Computed values

Na3NiAu2Bi3 (P-62m), slab: large
functional: r2SCAN meta-GGA
remark: +0.19 eV on another face
E_ads(H) − E_ads(CO) (r²SCAN): 1.23 eV